{"formula": "low quartz (SiO2)", "case": "As_Si–Vac_O center, charge 0, spin 1/2, about C1 symmetry, nucleus: O with 1 Si at 1.62 Å and 1 As at 1.78 Å, 3.91 Å from the atom with the most spin", "xc": "HSE06 hybrid DFT", "oxygen-17 hyperfine interaction tensor eigenvalue closest to zero [MHz]": -10.8, "¹⁷O A-tensor eigenvalue of intermediate magnitude [MHz]": -12.9, "¹⁷O principal hyperfine coupling constant (largest in magnitude) [MHz]": -21.5, "core spin-polarisation contribution to A_iso(¹⁷O) [MHz]": 1.17}
{"formula": "gaseous ReI5", "case": "name: rhenium pentaiodide", "xc": "ωB97X-D3(BJ)", "min. Re-I distance (centre to ligand) [Å]": 2.528, "maximum centre-to-ligand Re–I distance [Å]": 2.601, "smallest I–Re–I valence angle [°]": 90, "θ_max(I–Re–I) [°]": 180}
{"formula": "hydrogen-passivated silicon (110) surface outside the reaction site", "case": "reaction SiH3Cl(g) → SiH2Cl* + H* (dissociative adsorption) at two top atoms that surface each other across a trough (bare Si and bare Si), 1.25 nm² cell", "xc": "r2SCAN+rVV10", "change in activation energy on including ZPE, with the adsorbed state as the initial state [eV]": -0.06, "ΔZPE of the transition state relative to the separated reactants [eV]": -0.05, "zero-point vibrational contribution to ΔE_ads in the pre-reaction state [eV]": 0.01, "zero-point vibrational contribution to the energy of reaction, with the separated reactants as the zero of energy and the product as the final state [eV]": 0.05}
{"formula": "Dy-substituted polar orthorhombic Hf0.5Zr0.5O2 with Dy on 6.25% of cation sites and 1.56% of the O sites vacant to compensate it", "case": "stress-free, one quasi-random Hf15Zr15Dy2O63 cell, uniform polarization reversal with oxygen crossing the cation planes, through Pbcm", "xc": "r2SCAN+rVV10", "remark": "not checked against measurements", "activation barrier for ferroelectric switching [meV per formula unit]": 145.0, "ΔE between final and initial polarization states, E_final − E_initial, with dopants kept on their original sites [meV per formula unit]": 3.7, "c-axis spontaneous polarization, half the polarization change on switching [μC/cm²]": 66.2}
{"formula": "the reaction MoCl5* → MoCl4* + Cl* on Mo(110) precovered with 5.3 H per nm²", "case": "1.12 nm² cell", "xc": "RPBE//rev-vdW-DF2", "remark": "the clean surface's value is doubtful; further bonds break past the saddle; the top lies below the separated reactants or products", "change in transition-state energy from the clean surface, with both energies relative to the gas [eV]": 0.02}
{"formula": "aqueous [CdCl(H2O)5]⁺ ion", "case": "octahedral, singlet", "xc": "B3LYP-D4/C-PCM with 12 explicit outer waters", "mean length of the Cd–Cl bonds [Å]": 2.595, "average Cd–OH₂ bond length [Å]": 2.372, "H-bond count with outer waters (solute as donor)": 10, "no. of H-bonds accepted from outer H₂O": 5}
{"formula": "GaMe3 adsorbed on Ge(100)-(2×1), with one H on each dimer atom", "case": "coverage 0.78 per nm², intact", "xc": "ωB97M-V//r2SCAN+rVV10", "remark": "not checked against measurements; at best metastable, as a reacted form is lower in r2SCAN+rVV10", "binding energy to the surface (negative if bound) [eV]": -0.56}
{"formula": "C substitutional at the Se site of freestanding single-layer 1T-ZrSe2", "xc": "r2SCAN+rVV10", "remark": "depends on the cell's size; a carrier spreads over the cell; such values missed their lab check", "(2+/0) level relative to the valence band maximum [eV]": -0.07, "(2+/0) level's depth below the conduction band minimum [eV]": 0.91, "absolute (+2/0) transition level (vacuum level = 0) [eV]": -6.05, "(0/2-) level relative to the valence band maximum [eV]": 0.29, "(0/2-) level's depth below the conduction band minimum [eV]": 0.55, "absolute (0/-2) transition level (vacuum level = 0) [eV]": -5.70}
{"formula": "monoclinic HfO2", "case": "Nb_Hf–Vac_O center, on the O site with 4 Hf neighbours at a mean 2.20 Å, net spin 1 μB at charge 0 and 2 μB at charge -1", "xc": "r2SCAN meta-GGA", "remark": "such values missed their lab check", "energy released on relaxing charge state 0 from the equilibrium geometry of charge state -1 to its own [eV]": 0.77, "Huang–Rhys factor on the q = 0 potential energy surface, starting from the q = -1 structure": 15, "effective harmonic phonon energy of the q = 0 potential energy curve in the 0/-1 configuration coordinate diagram [meV]": 41, "energy released on relaxing charge state -1 from the equilibrium geometry of charge state 0 to its own [eV]": 0.73, "Huang–Rhys factor on the q = -1 potential energy surface, starting from the q = 0 structure": 15, "effective harmonic phonon energy of the q = -1 potential energy curve in the 0/-1 configuration coordinate diagram [meV]": 40}
{"formula": "unsupported 6-cation-layer ZrO2 (001) slab cleaved from the centrosymmetric orthorhombic Pbcn phase", "case": "indexed on a 5.0 × 5.6 × 5.2 Å cell, with 1 H2O taken up on each face per 28 Å² cell", "xc": "r2SCAN+rVV10", "remark": "not checked against measurements; the Pbcn crystal isn't quite a minimum; it may have no barrier to the lower form; only metastable", "average bond length of 2-fold coordinated surface O [Å]": 1.97, "mean Bader charge of 2-coordinate oxygen at the surface [e]": -1.25, "average bond length of 3-fold coordinated surface O [Å]": 2.15, "mean Bader charge of 3-coordinate oxygen at the surface [e]": -1.37, "⟨M–OH⟩ bond length for surface OH shared by 2 metal centers [Å]": 2.23, "mean QTAIM charge of surface OH with 2 nearest-neighbour cations [e]": -0.71}
{"formula": "Al(CH3)3 + Si2H6 → AlH(CH3)2 + CH3SiH2SiH3 ligand-exchange transition state in the gas phase", "case": "singlet path", "xc": "ωB97X-D3(BJ)", "incipient Si–C bond distance [Å]": 2.24, "Mayer bond order of the developing silicon–carbon bond": 0.56}
{"formula": "CN-covered Si-terminated PtSi(011) (cell axes b < a < c)", "case": "1.58 nm² cell", "xc": "rev-vdW-DF2", "remark": "not checked against measurements; the surface itself rearranges", "E_f/adsorbate (mean) at 5.7 per nm², gas references CH4, NH3 and H2 [eV]": 2.53, "E_f/adsorbate (mean) at 6.3 per nm², gas references CH4, NH3 and H2 [eV]": 2.62}
{"formula": "bare (110) face of tungsten", "case": "tetraisopropoxohafnium adsorbed on a full inhibitor layer of (dimethylamino)trimethylsilane (bound by SiMe3(NMe2) → SiC5H14N* + ½ H2; 2.0 per nm²), less one molecule per cell,, 1.48 nm² cell", "xc": "transition-state theory on optB88-vdW//r2SCAN+rVV10", "remark": "not checked against measurements; with estimated vibrations", "Arrhenius desorption activation energy of the intact molecule at 250 °C [eV]": 1.36, "log10 k_des (k_des in s⁻¹) for desorption of the intact molecule at 150 °C": 3.6, "log10 k_des (k_des in s⁻¹) for desorption of the intact molecule at 250 °C": 6.7, "log10 k_des (k_des in s⁻¹) for desorption of the intact molecule at 350 °C": 8.8}
{"formula": "gaseous RuCpH(CO)2", "case": "name: dicarbonyl(cyclopentadienyl)hydridoruthenium", "xc": "ωB97M-V//ωB97X-D3(BJ)", "remark": "not checked against measurements; the ion is at best metastable; a dipole-bound anion wouldn't show in this basis", "electron affinity E(optimized neutral) − E(optimized anion) [eV]": -0.07}
{"formula": "wurtzite AlN with Y on 8.33% of the cation sites, with the dopants filling whole columns along c", "case": "stress-free, Al44Y4N48 cell, uniform polarization reversal through the layered hexagonal structure", "xc": "r2SCAN+rVV10", "remark": "this method missed its lab check; real films switch at far lower fields", "intrinsic switching field from the maximum slope of the energy path, forward [MV/cm]": 34.2, "Ec (intrinsic, max. path slope, backward) [MV/cm]": 34.1}
{"formula": "hydroxylated α-Al2O3(0001) (15.3 bridging OH/nm²)", "case": "Cl atom (in AlCl; bonded to Al) of the adsorbed product of the step O-H* + O-AlMeCl* → (O)2AlCl* + CH4 (earlier: AlMe2Cl monomer binds at O-H and loses Me as CH4), coverage 0.73 per nm²", "xc": "r2SCAN ΔSCF on r2SCAN+rVV10 geometries", "remark": "not checked against measurements; the product may have lower forms", "core-level Cl 2p3/2 binding-energy shift (relative to Cl bonded to Al in gaseous AlMe2Cl) [eV]": -2.13, "initial-state part of the Cl 2p3/2 shift (relative to Cl bonded to Al in gaseous AlMe2Cl) [eV]": -1.35, "final-state (screening) part of the Cl 2p3/2 shift (relative to Cl bonded to Al in gaseous AlMe2Cl) [eV]": -0.78}
{"formula": "electron-induced dipolar dissociation of gaseous SiO(OH)2 into SiO(OH)⁺ and OH⁻", "xc": "CCSD(T)//ωB97X-D3(BJ)", "remark": "not checked against measurements", "0 K thermochemical limit for the reaction [eV]": 12.74}
{"formula": "cyclo[CCCHCHCH]* → CCHCHCHC* on the Si-terminated (10-12) slab of TaSi2", "xc": "optB88-vdW//rev-vdW-DF2", "remark": "the same calculation in rev-vdW-DF2 missed its lab check; the surface itself rearranges", "forward activation barrier from the adsorbed reactant [eV]": 1.11}
{"formula": "GaN(0001), with H on three in four of the top Ga atoms", "case": "band of the bend of GaH bonded to three N (9 modes per cell), 1.0 nm² cell", "xc": "r2SCAN+rVV10", "remark": "not checked against measurements; the slab has an unscreened polarization field", "IR band intensity per simulation cell (electric field along the surface normal) [km/mol]": 0.0}
{"formula": "thermal ALD of RhSi on Si-terminated MnP-type RhSi(011) (axes b < a < c) from Rh(CH2CHCH2)3, then SiH2I2", "case": "doses: 10 Pa for 2 s then 100 Pa for 10 s, with 5 s purges", "xc": "a mean-field microkinetic model on rev-vdW-DF2 (worse than guessing on published processes)", "remark": "this model missed its lab check; growth from the precursor alone may be false; the precursor already loosens a ligand as it lands; the model has no sink for the precursor's carbon, so any that stays limits growth; the precursor may go on decomposing, so the real window may end far lower; the film may be impure; by-products leave only because the model's crowding weakens their binding; a dose's limit may be the assumed depth at some temperatures", "low-temperature edge of the ALD window for temperatures scanned from 50 to 400 °C [°C]": 175}
{"formula": "β-Si3N4", "sg": "#176", "case": "As_Si, charge -1, atom: N with 2 Si at 1.72 Å and 1 As at 1.90 Å, 1.8 Å from the defect", "xc": "PBEsol ΔSCF on r2SCAN geometries", "remark": "such values missed their lab check", "N 1s BE shift referenced to the same crystallographic site in the pristine host [eV]": -0.79, "N 1s core-level binding energy shift relative to the average over N sites in the perfect crystal [eV]": -0.70}
{"formula": "Ge on P's site in free-standing monolayer phosphorene", "xc": "HSE06 hybrid DFT", "most positive thermodynamically stable charge [e]": 0.00, "most negative stable charge state [e]": -1}
{"formula": "gaseous Ir(CH3CH(CH3)O)F5", "xc": "ωB97M-V//ωB97X-D3(BJ)", "lowest-energy spin multiplicity": 4}
{"formula": "near-interface N dangling bond back-bonded to two Si for Si3N4 on polar GaN faces", "case": "3.3 Å into the amorphous Si3N4 from interface 2, the N face, (000-1), of GaN against Si3N4, total charge 0, reaction: N-H → bare N + H on a nearby anion", "xc": "r2SCAN meta-GGA", "remark": "one path at one site in one model; not checked against measurements", "energy of the transition state relative to the neutral passivated site alone [eV]": 2.01, "energy of the final state relative to the neutral passivated site alone [eV]": 1.57}
{"formula": "amorphous In2O3", "case": "In atom (bonded to 5 O; to 6 O without the defect; 2.71 Å from the defect) at interstitial H (charge -1; as a hydroxyl; nearest metals In at 2.6 Å, In at 2.7 Å, In at 2.8 Å, In at 2.8 Å and In at 3.1 Å)", "xc": "r2SCAN meta-GGA", "remark": "not checked against measurements; a learned potential made the glass; it may ionize in a larger cell; metals trap two of the electrons, and in HSE06 such forms are almost never as stable as charge +1; includes a lasting rearrangement of the glass; without the cell's charged background, about 0.2 eV higher per unit of positive charge; with the core hole its sign may differ", "initial-state contribution to the In 1s binding energy shift from the average over In atoms in the defect-free film [eV]": 0.37, "In 1s binding energy shift without final-state effects, relative to the same atom in the absence of the defect [eV]": 0.36}
{"formula": "SiH4 on Si-precovered Ir(111) (7.8 Si/nm²)", "case": "1.03 nm² cell", "xc": "RPBE//rev-vdW-DF2", "remark": "the same calculation in rev-vdW-DF2 missed its lab check on clean surfaces", "ΔE_ads (negative for stable adsorption) [eV]": 0.14}
{"formula": "CH3C(C)CH2_ads on ruthenium (10-11)", "xc": "rev-vdW-DF2", "shortest C–Ru bond length between adsorbate and surface [Å]": 2.07, "largest C-C bond length inside the adsorbate [Å]": 1.51, "largest C-H bond length inside the adsorbate [Å]": 1.14}
{"formula": "RuTi", "sg": "#221", "case": "H_i migration, no tunneling", "xc": "PBEsol + harmonic transition-state theory on rescaled r2SCAN geometries and vibrations", "remark": "not checked against measurements", "log₁₀ D (D in m²/s) at 100 °C": -10.9, "log₁₀ D (D in m²/s) at 400 °C": -9.0, "log₁₀ D (D in m²/s) at 800 °C": -8.2, "apparent activation energy of the diffusion coefficient at 400 °C [eV]": 0.31, "log10 of the diffusion pre-exponential factor D0 (m²/s) at 400 °C": -6.7}
{"formula": "amorphous TiO2 surface with an OH density of 4.1 nm⁻²", "case": "bis(ethylcyclopentadienyl)ruthenium adsorbed on a full inhibitor layer of pyridine (bound by pyridine + H* → C5H6N*; 1.4 per nm²), less one molecule per cell,, 1.46 nm² cell", "xc": "transition-state theory on r2SCAN+rVV10", "remark": "not checked against measurements; one patch of a glass that a learned potential made; with estimated vibrations", "Arrhenius desorption activation energy of the intact molecule at 250 °C [eV]": 0.88, "log10 of the prefactor of molecular desorption in s⁻¹ at 250 °C": 18.2, "log10 k_des (k_des in s⁻¹) for desorption of the intact molecule at 150 °C": 7.7, "log10 k_des (k_des in s⁻¹) for desorption of the intact molecule at 250 °C": 9.7, "log10 k_des (k_des in s⁻¹) for desorption of the intact molecule at 350 °C": 11.1}
{"formula": "cation-codoped polar orthorhombic HfO2 containing Al (3.12% of cation sites) and Nb (3.12% of cation sites)", "case": "stress-free, one quasi-random Hf30AlNbO64 cell, uniform polarization reversal with oxygen crossing the cation planes, through Pbcm", "xc": "DFT-LDA", "remark": "not checked against measurements", "activation barrier for ferroelectric switching [meV per formula unit]": 156.3, "ΔE between final and initial polarization states, E_final − E_initial, with dopants kept on their original sites [meV per formula unit]": -1.6, "c-axis spontaneous polarization, half the polarization change on switching [μC/cm²]": 69.6}
{"formula": "the reaction SiI3N(C(CH3)(NCH(CH3)2))(CH(CH3)2)* → iPr-amd* + SiI3* on Ni-terminated δ-Ni2Si(100) (axes b < a < c)", "case": "iPr-amd: N,N'-diisopropylacetamidinate", "xc": "r2SCAN+rVV10//rev-vdW-DF2", "remark": "not checked against measurements; a lower, chelated state may have been missed", "energy of reaction with all species adsorbed separately [eV]": -2.12}
{"formula": "Co(0001) (clean surface)", "case": "ordered monolayer of the phosphonic acid C6H7O3P (R-PO(OH)2 → RPO3* + H2, R = phenyl), 3.17 molecules per nm², 1 per cell", "xc": "optB88-vdW on rev-vdW-DF2 geometries", "remark": "not checked against measurements; uncertain by about 0.2 μB", "adsorbate-induced shift in the spin moment of the FM slab [μB per molecule]": 0.3}